formula, case, theory, remark, tension-positive in-plane stress of the strain-matched bulk in the direction of the 3.10 Å cell edge [GPa], in-plane σ_bulk perpendicular to the 3.10 Å cell edge at the same strain (σ > 0 in tension) [GPa], "in-plane shear stress along the 3.10 Å cell axis (absolute value, bulk reference at the same strain) [GPa]", surface stress f along the 3.10 Å cell axis (f > 0 for tension) [N/m], surface stress component perpendicular to the 3.10 Å axis (positive in tension) [N/m], shear surface stress along the 3.10 Å cell edge (absolute value) [N/m]
a free-standing (001) film of 6 cation layers cut from β (C2/m) Ga2O3, "indexed on a 12.2 × 3.0 × 5.8 Å cell, at +2% biaxial strain, bare", r²SCAN+rVV10, not checked against measurements, 8.29, 5.57, 0.00, -7.62, -0.57, 0.02